Simulation summary

1. CdI2-type HfS2, C substituting for S (CS): HSE06 (remark: a further charge may be stable) highest thermodynamically stable charge state 2 e, minimum stable charge q_min -2 e
2. zincblende BP [F-43m], N interstitial defect (N_{i}): HSE06 (remark: a lower state may be missing; this method missed its lab check) highest thermodynamically stable charge state 1 e, minimum stable charge q_min -1 e
3. ZnInGaO4 [R3m], Co on Ga's site: r²SCAN with HSE06 band edges (remark: a further charge may be stable; this method missed its lab check) highest thermodynamically stable charge state 2 e, minimum stable charge q_min -1 e
4. monoclinic Ga2O3, As substituting for Ga (AsGa), 4i Wyckoff site, 6 O neighbours, mean distance 2.00 Å: DD-RSH-CAM (remark: a further charge may be stable) highest thermodynamically stable charge state 2 e, minimum stable charge q_min 0.00 e